Simulation summary

Within r²SCAN, P incorporated on the Se sublattice (site 2 of 3) in Cd7Se6Te [I-4m2] (1 in 12) is found to have an a of 4.342 Å, a cell length c of 43.71 Å, an average nearest-neighbor distance at the 4-coordinate dopant site of 2.526 Å and a per-atom volume change ΔV/V0 of -0.895 %.
Within r²SCAN, Hf substituting for Ti (site 2 of 2) in Ti3C2N [C2/m] (1 in 15) is found to have an a of 5.286 Å, a length of lattice vector b of 9.169 Å, a cell length c of 3.052 Å, an average nearest-neighbor distance at the 6-coordinate dopant site of 2.205 Å and a per-atom volume change ΔV/V0 of 1.732 %.
Al4As3Sb [I212121] was studied in r²SCAN, where its a equals 5.804 Å, its length of lattice vector b equals 5.807 Å and its cell length c equals 23.17 Å.
Nb2MoRu4Ag [P4/mmm] was studied in PBEsol, where its a equals 4.264 Å and its cell length c equals 6.623 Å.
Ga substituting for Hg in stannite Cu2HgSiTe4 [I-42m] (1 in 5) was studied in r²SCAN, where its a equals 6.141 Å, its cell length c equals 11.85 Å, its average nearest-neighbor distance at the 4-coordinate dopant site equals 2.742 Å and its per-atom volume change ΔV/V0 equals -0.215 %.
Y incorporated on the Hf sublattice in Hf2ZrTiSe8 [P2/m] (1 in 6) was studied in r2SCAN+D3(BJ), where its a equals 8.878 Å, its length of lattice vector b equals 3.738 Å, its cell length c equals 8.914 Å, its average nearest-neighbor distance at the 6-coordinate dopant site equals 2.796 Å and its per-atom volume change ΔV/V0 equals 0.393 %.
Within PBEsol, Zn incorporated on the Ni sublattice in Rh7Ni [Fm-3m] (1 in 4) is found to have an a of 7.519 Å, an average nearest-neighbor distance at the 12-coordinate dopant site of 2.683 Å and a per-atom volume change ΔV/V0 of 0.530 %.
LaNi2GeN [Cmcm] was studied in r²SCAN, where its a equals 3.681 Å, its length of lattice vector b equals 11.35 Å, its cell length c equals 6.987 Å, its mass density equals 7.803 g/cm3, its average nearest-neighbor distance equals 2.156 Å and its minimum interatomic distance equals 1.931 Å.
Within PBEsol, O incorporated on the F sublattice in CsReF6 [R-3] (1 in 18) is found to have an a of 8.037 Å, a cell length c of 8.108 Å, an average distance from the impurity site to its closest neighbour of 1.689 Å and a per-atom volume change ΔV/V0 of 0.554 %.
Within r²SCAN, Pd substituting for Ni in CoPtNiAl3 [P4/mmm] (1 in 8) is found to have an a of 2.844 Å, a cell length c of 18.66 Å, an average nearest-neighbor distance at the 8-coordinate dopant site of 2.562 Å and a per-atom volume change ΔV/V0 of 0.897 %.
Zr3S [Cmcm] was studied in r²SCAN, where its a equals 3.635 Å, its length of lattice vector b equals 10.17 Å, its cell length c equals 8.471 Å, its mass density equals 6.487 g/cm3, its average nearest-neighbor distance equals 2.710 Å and its minimum interatomic distance equals 2.670 Å.
Within r²SCAN, Fe6CoPd3Ni2 [P4mm] is found to have an a of 2.682 Å and a cell length c of 20.94 Å.
Cd5Zn3S3Se5 [P3m1] was studied in r²SCAN, where its a equals 4.114 Å and its cell length c equals 27.49 Å.
ScPd2Cu [Fmmm] was studied in r²SCAN, where its a equals 5.754 Å, its length of lattice vector b equals 5.755 Å, its cell length c equals 7.361 Å, its mass density equals 8.757 g/cm3, its average nearest-neighbor distance equals 2.743 Å and its mean Sc–neighbor distance (12 nearest neighbors) equals 2.788 Å.
Ru6Al5P [C2/m] was studied in r²SCAN, where its a equals 7.262 Å, its length of lattice vector b equals 12.55 Å and its cell length c equals 4.184 Å.
Ge incorporated on the Si sublattice (next to 2 Pd, 4 Pt and 2 Si) in PtPdSi2 [Pmc21] (12.5% Ge) was studied in r²SCAN, where its a equals 3.554 Å, its length of lattice vector b equals 6.064 Å, its cell length c equals 5.619 Å, its average nearest-neighbor distance at the 8-coordinate dopant site equals 2.649 Å and its per-atom volume change ΔV/V0 equals 1.244 %.
Within r²SCAN, SrPtAl2Si [I4mm] is found to have an a of 4.228 Å and a cell length c of 10.98 Å.
Within r2SCAN+D3(BJ), Bi incorporated on the Hf sublattice (site 3 of 4) in Hf4SnS7Se3 [P3m1] (1 in 12) is found to have an a of 3.694 Å, a cell length c of 29.99 Å, an average nearest-neighbor distance at the 6-coordinate dopant site of 2.717 Å and a per-atom volume change ΔV/V0 of 1.031 %.
Within r²SCAN, Ti5Si3 [P63/mcm] is found to have an a of 7.446 Å and a cell length c of 5.109 Å. When it is measured, a = 7.47 Å (hP16).
Within r²SCAN, Si substituting for Ga (next to 12 Ga) in HfGa7 [Fm-3m] (1 in 28) is found to have an a of 8.202 Å, an average nearest-neighbor distance at the 12-coordinate dopant site of 2.853 Å and a per-atom volume change ΔV/V0 of -0.600 %.
Within r²SCAN, InGa4As5 [Cm] is found to have an a of 13.48 Å, a length of lattice vector b of 4.066 Å and a cell length c of 9.964 Å.
Within r²SCAN, Se incorporated on the I sublattice in Cd2As3I [C2/c] (25% Se) is found to have an a of 8.481 Å, a length of lattice vector b of 9.673 Å, a cell length c of 7.947 Å, an average nearest-neighbor distance at the 2-coordinate dopant site of 2.667 Å and a per-atom volume change ΔV/V0 of -2.408 %.
Ir incorporated on the Ti sublattice in rutile titanium dioxide (1 in 8) was studied in r²SCAN, where its a equals 4.601 Å, its cell length c equals 2.967 Å, its average nearest-neighbor distance at the 6-coordinate dopant site equals 1.996 Å and its per-atom volume change ΔV/V0 equals 0.653 %.
Pb incorporated on the As sublattice in La4SnAsS2 [P2/m] (1 in 4) was studied in r²SCAN, where its a equals 7.529 Å, its length of lattice vector b equals 4.400 Å, its cell length c equals 7.627 Å, its average nearest-neighbor distance at the 6-coordinate dopant site equals 3.195 Å and its per-atom volume change ΔV/V0 equals 1.432 %.